Q: What does HSE06 on r²SCAN geometries give for a Zn atom (bonded to 4 O; 2.26 Å from the defect) at an O vacancy (charge +2; the missing O was bonded to 1 Ga and 3 Zn; nearest metals Ga at 1.8 Å, Zn at 2.2 Å, Zn at 2.3 Å, Zn at 2.3 Å and Zn at 3.1 Å) in amorphous Ga-Zn mixed oxide with a molar Ga-to-Zn ratio of 1:2 (remark: such values missed their lab check; a learned potential made the glass)?
A: The quadrupole coupling C_Q of ⁶⁷Zn is 45.3 MHz.

Q: What does HSE06 on r²SCAN geometries give for a Zn atom (bonded to 4 O; to 5 O without the defect; 1.83 Å from the defect) at an O vacancy (charge 0; the missing O was bonded to 1 Ga and 3 Zn; nearest metals Zn at 1.4 Å, Zn at 1.8 Å, Zn at 2.1 Å, Ga at 2.2 Å and Ga at 3.5 Å) in amorphous Ga-Zn mixed oxide with a molar Ga-to-Zn ratio of 1:1 (remark: such values missed their lab check; a learned potential made the glass; the sign means little, as η is near 1)?
A: The quadrupole coupling C_Q of ⁶⁷Zn is -10.4 MHz.

Q: What does r2SCAN give for a Zn atom (bonded to 4 O; 3.84 Å from the defect) at interstitial H (charge +1; as a hydroxyl; nearest metals Zn at 2.3 Å, Zn at 2.4 Å, Zn at 2.4 Å, Ga at 2.6 Å and Zn at 3.1 Å) in amorphous Ga-Zn mixed oxide with a molar Ga-to-Zn ratio of 1:5 (remark: such values missed their lab check; a learned potential made the glass; includes a lasting rearrangement of the glass)?
A: The quadrupole coupling C_Q of ⁶⁷Zn is 17.7 MHz and the field-gradient asymmetry η is 0.60.

Q: What does r2SCAN give for a Zn atom (bonded to 4 O; 3.81 Å from the defect) at an O vacancy holding one H (charge -1; as H on metal; the missing O was bonded to 1 In and 3 Zn; nearest metals Zn at 1.6 Å, Zn at 1.9 Å, In at 2.1 Å, Zn at 2.5 Å and Zn at 3.1 Å) in amorphous In-Zn mixed oxide with a molar In-to-Zn ratio of 1:5 (remark: such values missed their lab check; a learned potential made the glass; it may ionize in a larger cell; metals trap two of the electrons, and in HSE06 such forms are almost never as stable as charge +1)?
A: The quadrupole coupling C_Q of ⁶⁷Zn is 26.6 MHz and the field-gradient asymmetry η is 0.55.